Calculated properties

crystal & symmetry & system & theory & remark & ΔE_sub [eV] \\
\hline
Bi2O2Te (bismuth oxytelluride) & I4/mmm, No. 139 & Rh dopant on a Bi site, 1 in 10 & HSE06 hybrid DFT & - & 1.14 \\
ordered In0.375Al0.625P & R3m, No. 160 & Ti dopant on an Al site (site 4 of 5), 1 in 20 & DFT-LDA & doubtful: it includes the strain energy of another functional's geometry & 1.04 \\
AgCrP2S6 & P2/c & Cd substituting for Ag, 1 in 4 & r2SCAN+rVV10 & not the ground state & -0.55 \\
hexagonal digallium trisulfide & - & Ti dopant on a Ga site (site 1 of 2), 1 in 12 & DFT (PBEsol) & - & -0.79 \\
β-SeO2 & Pmc21 & Ti substituting for Se (site 2 of 2), 1 in 8 & SevenNet-0 (machine-learned potential) & doubtful: it includes the strain energy of another functional's geometry & -6.45 \\
cubic perovskite potassium metatantalate & - & Re dopant on a Ta site, 1 in 7 & MS0 & doubtful: it includes the strain energy of another functional's geometry & 6.04 \\
AgCuInGaSe4 & I-4, No. 82 & Cd dopant on a Cu site, 1 in 4 & HSE06 hybrid DFT & - & 0.63 \\
MoIr3 & P63/mmc, No. 194 & Ti dopant on an Ir site, 1 in 18 & PET-OMat-S (machine-learned potential) & - & -0.78 \\